DFT results

| formula | space group | system | theory | remark | electron work function [eV] |
|---|---|---|---|---|---|
| BiAgSTe | P4/nmm, No. 129 | (100) face, 7.0 Å thick film | DFT-LDA | - | 5.16 |
| Pt2Mo | Immm, No. 71 | (001) face, 16.5 Å thick film | DFT (r2SCAN) | - | 5.48 |
| Pt2Fe | - | slab model of the (10-10) surface, thickness ≈ 15 Å | DFT (r2SCAN) | - | 4.52 |
| AlGaIrCa | R3m, No. 160 | (11-20) face, 17.1 Å thick film | BEEF-vdW | - | 4.22 |
| Ag2Au4Pd5 | P-1, No. 2 | (100) face, 14.3 Å thick film | HSEsol | - | 5.08 |
| CuCoTi2 | P4mm, No. 99 | (110) face, 8.6 Å thick film | r2SCAN+rVV10 | doubtful | 4.25 |
| InZrSc2 | I-4m2, No. 119 | (100) face, 8.7 Å thick film | DFT-LDA | - | 3.12 |
| GaIr2CaSi | - | slab model of the (100) surface, film thickness ~8 Å, plane indexed on the ordered lattice, Eu replacing the outermost Ca atoms | DFT (r2SCAN) | - | 4.02 |
| Ni2PtSc3 | P4/mmm, No. 123 | (110) face, 9.0 Å thick film | DFT (r2SCAN) | - | 3.57 |
| BiCuSeTe | - | neutral Se on the Cu site (Se_Cu) in a sheet, 32 atoms/cell | hybrid DFT (HSE06) | doubtful | 4.68 |
| PdYAs | Pnma, No. 62 | (100) face, 10.4 Å thick film | DFT (PBEsol) | - | 2.56 |
| ordered Mg0.75Zn0.25Ga | Immm, No. 71 | (100) face, 7.5 Å thick film | DFT (r2SCAN) | - | 3.43 |